Simulation summary

When tetragonal VMn2CoIr2Ga2 in P-4m2, tetragonal is calculated with DFT-r2SCAN, the mean interband ε2 from 800 to 2500 nm is 28.
When TiNbSn in P63/mmc is calculated with DFT-r2SCAN, the mean interband ε2 from 800 to 2500 nm is 34.
We ran DFT-r2SCAN on rhombohedral Y8PtSe4S3 in R-3m, rhombohedral and found that its mean interband ε2 from 800 to 2500 nm is 26.
We ran DFT-r2SCAN on Sc3Rh2Ge4 in C2/m and found that its mean interband ε2 from 800 to 2500 nm is 33.
When tetragonal intermetallic CrCo2Zn2 in I4/mmm, tetragonal is calculated with DFT-r2SCAN, the mean interband ε2 from 800 to 2500 nm is 29.
We ran DFT-r2SCAN on orthorhombic TiRu6Si5 (titanium ruthenium silicide) in Cmmm, orthorhombic and found that its mean interband ε2 from 800 to 2500 nm is 18.
We ran DFT-r2SCAN on monoclinic Ba2Ru2Si2C in C2/m, monoclinic and found that its mean interband ε2 from 800 to 2500 nm is 15.
We ran DFT-r2SCAN on Cr3Fe2Si2 in R3m and found that its mean interband ε2 from 800 to 2500 nm is 24.